Calculations on the recoil ejection of H2O from the surface of α-cristobalite SiO2(101) with a single-silanol density of 4.9 nm⁻², plus 1.2 HCl/nm² (1.63 nm² cell, 0 K, initial velocity along the outward normal given to the whole H2O unit, which is anchored by 1 O-Si bond and whose O sits 1.40 Å below the top atom) with PBEsol on r2SCAN geometries (remark: not checked against measurements) yield a frozen-atom removal energy (to take neutral H2O far away with every atom frozen) of 6.07 eV.
With RPBE//r2SCAN+rVV10, we obtain for the reaction Ta-N-H* + TiCl4 → Ta-N-TiCl3* + HCl (next cycle's ligand exchange; following N-H* + TaCl5 → N-TaCl4* + HCl and then N-TaCl4* + NH3 → N-TaCl3(NH2)* + HCl and then N-TaCl3(NH2)* + NH3 → N-TaCl2(NH2)2* + HCl and then N-TaCl2(NH2)2* + NH3 → N-TaCl(NH2)3* + HCl and then N-TaCl(NH2)3* + NH3 → N-Ta(NH2)4* + HCl; the grafted Ta is bonded to one NH of the surface) on β-Si3N4(0001) slab with 6.0 NH2 and 6.0 NH surface sites per nm² (simulation cell of area 1.50 nm²) (remark: r2SCAN+rVV10 missed its lab check on barriers; a higher saddle may lie on the way; the saddle covers only a later part of the step) an activation barrier (from the start of the path) of 0.99 eV, a transition-state energy (relative to the separated reactants) of 0.41 eV and an overall barrier (largest rise from any state to a later one, desorption included) of 0.99 eV.
With binary-encounter-Bethe (BEB) theory on G0W0 levels//ωB97X-D3(BJ), we obtain for gaseous Co(NMe2) (name: (dimethylamido)cobalt) (remark: not checked against measurements; a ground state's spin is unsure; spin-contaminated) a peak total electron-impact ionization cross section of 13.9 Å² and an electron energy at the peak of the ionization cross section of 80 eV.
Calculations on oxygen-site selenium in monoclinic ZrO2 (P2_1/c) (4-fold Zr-coordinated O site, mean distance 2.21 Å, total magnetic moment 0 μB for q = +6 and 1 μB for q = +5, metastable configuration for q = +6) with DFT (r2SCAN) (remark: it has rearranged away from the named sites; one charge is never the lowest (negative U); an unsure charge correction; one vibration describes it poorly; from an extrapolated curve; such values missed their lab check) yield a Huang Rhys factor (charge +6, from the geometry of charge +5) of 66.